Within DFT-LDA, a sheet of La2GeI2 (R-3m) (1 layer) is found to have a VBM depth below vacuum of 5.1 eV. The (0 1 0) face of Cu2CdGeS3Te (Cm) (15.8 Å thick) was studied in HSE06 hybrid DFT, where its average nearest-neighbor distance equals 2.322 angstrom, its separation of the film's two opposite outermost atomic planes equals 15.79 angstrom and its shortest nearest-neighbor distance equals 2.142 angstrom. Within optPBE-vdW, Ga_Ge (site 2 of 5) in Sn6Ge5Si (P3m1) (1 in every 15 substituted) is found to have a density of electronic states g(E) within roughly 0.4 eV on either side of the Fermi level of 0.134 states/eV per atom. Within DFT (PBEsol), Ca2Ti3PbO10 (P-1) is found to have a m_e* of 1.03 m_e. ordered Hf0.5Ti0.5S2 (C2/m) was studied in HSE06+D3, where its calculated smallest valence-to-conduction band gap at the same k-point equals 1.139 eV. Ru_Co (site 3 of 4) in Rh3Co4 (R3m) (6.25% Ru-doped) was studied in DFT (PBEsol), where its density of electronic states g(E) within roughly 0.4 eV on either side of the Fermi level equals 1.379 states/eV per atom, its degree of spin polarisation around E_F equals -17.87 %, its total spin moment m_s of the cell equals 27.58 μB and its maximum spin magnetic moment on a single atom equals 1.880 μB. Si_N (site 4 of 5) in ordered Sc0.75Ga0.25N (Pmmm) (12.5% Si-doped) was studied in mTASK (remark: doubtful), where its total spin moment m_s of the cell equals 0.111 μB and its maximum spin magnetic moment on a single atom equals 0.030 μB. A (010) slab of HgGa2Se2 (film thickness ca. 9 Å, Miller–Bravais indices {11-20} in the underlying hexagonal lattice) was studied in DFT (PBEsol), where its unit-cell parameter a equals 6.467 angstrom, its b lattice parameter equals 11.11 angstrom, its average nearest-neighbor distance equals 2.538 angstrom and its geometric thickness (center to center of the outermost atoms) equals 7.844 angstrom. A (001) slab of Fe4Al3 (slab thickness ca. 10 Å, Miller indices {100} in the underlying cubic lattice, Si substitution at the outermost Al positions) was studied in PBEsol+SOC, where its workfunction equals 4.5 eV. The (1 0 0) face of TaRuCu2 (I4/mmm) (7.3 Å thick) was studied in PET-MAD-S 1.6 (machine-learned potential), where its surface energy γ equals 2.5 J/m². Within DFT (PBEsol), In_Sc in ScZrS (P4/nmm) (1 in every 8 substituted) is found to have a density of electronic states g(E) within roughly 0.4 eV on either side of the Fermi level of 0.744 states/eV per atom. The (0 1 0) face of lead sulfide (P21/m) (4.0 Å thick) was studied in DFT (PBEsol), where its CBM depth below vacuum equals 3.2 eV. In the lab, PbS (Fm-3m) shows an electron affinity of 4.6 eV (300 K).